First-principles data

MgSe₂Zn(101̄0) in P6₃mc, d_slab = 10.8 Å
functional: DFT (PBE)
average nearest-neighbour interatomic distance: 2.461 angstrom
height difference between the highest and lowest nuclei in the film: 10.13 angstrom
min. internuclear distance: 2.415 angstrom

FeCoNi in P3m1, (11-20) surface, 3.8 Å film
functional: DFT (PBE)
average nearest-neighbour interatomic distance: 2.356 angstrom
height difference between the highest and lowest nuclei in the film: 2.393 angstrom
min. internuclear distance: 2.228 angstrom

MgTe, (101̄0) thin film, ~7 Å thick, outermost Te replaced by S
functional: DFT (PBE)
average nearest-neighbour interatomic distance: 2.761 angstrom
vertical distance between the top and bottom atoms: 4.927 angstrom
distance from a substituent to the closest unsubstituted atom of the slab: 2.692 angstrom

FO₂RbS(0 0 1) in P2₁/m, d_slab = 13.6 Å
functional: DFT (PBEsol)
average nearest-neighbour interatomic distance: 1.829 angstrom
height difference between the highest and lowest nuclei in the film: 11.79 angstrom
min. internuclear distance: 1.478 angstrom